{"compound": "clean W(110) surface", "system": "band of the C-C stretch of CH bonded to two C and W (the 2nd highest in wavenumber of 3 such; one mode per cell) at the reacting site after the step aniline → NHPh* + H* (aniline dissociates at a bond to H), 1.1 nm² cell", "method": "DFT-PBEsol", "remark": "such values missed their lab check in r2SCAN+rVV10; the product may have lower forms", "harmonic normal-mode frequency [1/cm]": 1273}
{"compound": "sapphire (Al2O3)", "system": "Si_Al–O_i center, charge -1, C1 symmetry, local vibrational mode: the highest of 2", "method": "DFT-r2SCAN", "remark": "its lab check passed, but had no case like this", "mode frequency (harmonic) [1/cm]": 988, "harmonic wavenumber for a supercell of 80 lattice sites with single-k-point sampling [1/cm]": 993, "harmonic frequency with the defect's ²⁸Si replaced by ³⁰Si [1/cm]": 986, "harmonic LVM frequency with the defect's ¹⁶O replaced by ¹⁸O [1/cm]": 978, "harmonic frequency ω with an O atom 1.70 Å away from the defect's Si labeled as ¹⁸O instead of ¹⁶O [1/cm]": 970}
{"compound": "zinc-blende SiGe", "space_group": "F-43m", "system": "interstitial F next to interstitial O, an ordered alloy, charge +1, Cs symmetry, local vibrational mode: the highest of 5, mainly a stretch of Si-O", "method": "DFT-r2SCAN", "mode frequency (harmonic) [1/cm]": 973, "harmonic wavenumber for a supercell of 64 lattice sites with single-k-point sampling [1/cm]": 969, "harmonic LVM frequency with the defect's ¹⁶O replaced by ¹⁸O [1/cm]": 934, "harmonic frequency with one ²⁸Si atom 1.61 Å from the defect's O replaced by ³⁰Si [1/cm]": 964}
{"compound": "clean Ir(111) surface", "system": "band of the Ir-O stretch of O bonded to C and Ir (one mode per cell) at the reacting site before the step OMe* + H* → MeOH (earlier: MeOH dissociates at a bond to H), 1.0 nm² cell", "method": "r²SCAN+rVV10", "remark": "such values missed their lab check in r2SCAN+rVV10", "harmonic normal-mode frequency [1/cm]": 506, "harmonic wavenumber ν̃ of the deuterated analogue (D instead of H) [1/cm]": 488}
{"compound": "CuAu-I ordered In0.5Ga0.5As", "system": "H_i–H_i center, In and Ga in alternate (001) planes (the real alloy is mostly random), charge 0, Cs symmetry, local vibrational mode: the 3rd highest of 4, mainly a rattling of the whole H2 molecule", "method": "PBEsol at r²SCAN's lattice", "harmonic wavenumber for a supercell of 64 lattice sites with single-k-point sampling [1/cm]": 623}
{"compound": "α-cristobalite SiO2(101) surface with 4.9 single silanol groups per nm²", "system": "band of the antisymmetric Si-C stretch of CH3 bonded to Si (mixed with the motion of the slab's own bonds; rock of CH3 bonded to Si; 2 modes per cell) at the reacting site before the step O-SiMe3* + AlMe3 → O-AlMe2* + SiMe4 (earlier: SiMe3(NMe2) binds at O-H and loses NMe2 as HNMe2), 1.6 nm² cell", "method": "rev-vdW-DF2", "remark": "such values missed their lab check in r2SCAN+rVV10; less sure, as it couples to atoms that were held", "harmonic vibrational frequency (intensity-weighted average) [1/cm]": 671}
{"compound": "2H-WSe2", "system": "P_Se–Re_W center, 2H polytype, at the measured lattice, charge 0, Cs symmetry, local vibrational mode: the highest of 3", "method": "DFT-PBEsol", "mode frequency (harmonic) [1/cm]": 374}
{"compound": "amorphous InGaZnO4 with 6.9 OH/nm²", "system": "band of the antisymmetric C-H stretch of CH3 bonded to Si (6 modes per cell) at the reacting site after the step O-H* + SiMe3(NMe2) → O-SiMe3* + HNMe2, 1.2 nm² cell", "method": "r²SCAN+rVV10", "remark": "such values missed their lab check in r2SCAN+rVV10; one small patch, and a learned potential made the glass; the product may have lower forms", "harmonic vibrational frequency (intensity-weighted average) [1/cm]": 3089, "fundamental frequency in the Morse oscillator model [1/cm]": 2962, "harmonic wavenumber ν̃ of the deuterated analogue (D instead of H) [1/cm]": 2285}